formula; space group; system; method; result
V3Sb4; C2/m; -; r²SCAN+rVV10; "ρ 7.24 g/cc; energy relative to the most stable decomposition products -20 meV/atom; cohesive energy of the solid 3.97 eV per atom; DOS at EF 0.21 per eV per atom"
ZrNb3Si4; Pm-3m; no spin; DFT (r2SCAN); "ρ 5.70 g/cc; cohesive energy of the solid 5.80 eV per atom; DOS at EF 0.601 per eV per atom"
La3CuO6; P2/m, #10; -; r²SCAN+U; "ρ 6.43 g/cc; energy relative to the most stable decomposition products 8 meV/atom"
Y2NiS; Cmcm, #63; -; DFT (r2SCAN); "ρ 5.34 g/cc; energy relative to the most stable decomposition products 11 meV/atom; cohesive energy of the solid 5.29 eV per atom; DOS at EF 0.65 per eV per atom"
Zn3Te2Se; Imm2, #44; -; r²SCAN+rVV10; "ρ 5.62 g/cc; energy relative to the most stable decomposition products 14 meV/atom; cohesive energy of the solid 2.74 eV per atom"
CaZnSi2P4; I-4, #82; -; DFT (r2SCAN); "ρ 2.81 g/cc; energy relative to the most stable decomposition products 154 meV/atom; cohesive energy of the solid 3.77 eV per atom"
NbV3O8; Amm2, #38; -; r²SCAN+U; "ρ 4.92 g/cc; energy relative to the most stable decomposition products 7 meV/atom"
PrTaO4; P21/c; -; r²SCAN+rVV10; "ρ 8.03 g/cc; energy relative to the most stable decomposition products 11 meV/atom"
SrCa4O5; R-3m, #166; -; r²SCAN+rVV10; "ρ 3.81 g/cc; energy relative to the most stable decomposition products 18 meV/atom; cohesive energy of the solid 5.72 eV per atom"
Zr5CdBi3; P63/mcm; -; DFT (r2SCAN); "ρ 9.64 g/cc; energy relative to the most stable decomposition products -31 meV/atom; cohesive energy of the solid 4.47 eV per atom; DOS at EF 0.46 per eV per atom"
Pb7BeGa16Te16Se16; P1, #1; -; HSEsol; "ρ 6.08 g/cc; energy relative to the most stable decomposition products 56 meV/atom"
BiIn7Ga24O48; Cm, #8; -; B3LYP; "ρ 5.79 g/cc; energy relative to the most stable decomposition products 100 meV/atom"